DFT results

a-SiO2 with 4.1 surface OH sites per nm², band of the O-H stretch of hydrogen-bonded OH bonded to Si (one mode per cell) at the reacting site before the step O-H* + O-HfBr3* → (O)2HfBr2* + HBr (earlier: HfBr4 binds at O-H and loses Br as HBr), lateral cell size 1.5 nm² by PBEsol (remark: not checked against measurements; one small patch, and a learned potential made the glass) => out-of-plane IR intensity per cell 67 km/mol
clean Ir(111), band of the antisymmetric deformation of CH3 bonded to O (2 modes per cell) at the reacting site before the step OMe* + H* → MeOH (earlier: MeOH dissociates at a bond to H), lateral cell size 1.0 nm² by PBEsol (remark: not checked against measurements) => out-of-plane IR intensity per cell 0.8 km/mol
a-InGaZnO4 with 6.9 surface OH sites per nm², band of the Si-O stretch of O bonded to Ga and Si (mixed with the Ga-O stretch of O bonded to Ga and Si; one mode per cell) at the reacting site before the step O-SiH3* + H2O → O-SiH2(OH)* + H2 (earlier: SiH3(NiPr2) binds at O-H and loses NiPr2 as HNiPr2), lateral cell size 1.2 nm² by PBEsol (remark: not checked against measurements; one small patch, and a learned potential made the glass) => out-of-plane IR intensity per cell 31 km/mol
β-Si3N4(10-10) with 4.5 NH2 and 4.5 NH per nm², band of the Si-N stretch of NH2 bonded to Si (mixed with the motion of the slab's own bonds; 6 modes per cell) at the reacting site before the step N-H* + HfCl4 → N-HfCl3* + HCl, 1.3 nm² cell by PBEsol (remark: not checked against measurements; rough, from few k-points) => sum of the two in-plane components of the infrared intensity per cell 67 km/mol
pristine m-HfO2(-111) surface, band of the symmetric Mo-F stretch of F bonded to Mo (one mode per cell) at the reacting site after the step MoF6 → MoF5* + F*, lateral cell size 1.3 nm² by PBEsol (remark: not checked against measurements; other bonds also changed, which the equation doesn't show; the product may have lower forms; rough, from few k-points) => sum of the two in-plane components of the infrared intensity per cell 44 km/mol
hexagonal La2O3(0001) hydroxylated to 10.0 OH groups per nm², band of the bend of OH bonded to three La (mixed with the bend of OH bonded to Hf and two La; the 3rd highest in wavenumber of 3 such; 6 modes per cell) at the reacting site after the step O-H* + HfCl4 → O-HfCl3* + HCl, lateral cell size 1.2 nm² by PBEsol (remark: not checked against measurements; one of several forms of this termination; the product may have lower forms; less sure, as it couples to atoms that were held; rough, from few k-points) => sum of the two in-plane components of the infrared intensity per cell 860 km/mol
4H-SiC(0001), with one OH on each top Si atom, band of the Si-O stretch of OH bonded to Mo and Si (2 modes per cell) at the reacting site after the step O-H* + MoO2Cl2 → O-MoO2Cl* + HCl, 1.0 nm² cell by PBEsol (remark: not checked against measurements; an idealized termination; the product may have lower forms; rough, from few k-points) => sum of the two in-plane components of the infrared intensity per cell 130 km/mol
hydroxylated α-Al2O3(0001) with a bridging OH density of 15.3 nm⁻², band of the Al-O stretch of OH bonded to two Al (mixed with the symmetric Mo-F stretch of F bonded to Mo; 3 modes per cell) at the reacting site after the step O-H* + MoF6 → O-MoF5* + HF, lateral cell size 1.4 nm² by rev-vdW-DF2 (remark: not checked against measurements; the product may have lower forms; less sure, as it couples to atoms that were held) => out-of-plane IR intensity per cell 21 km/mol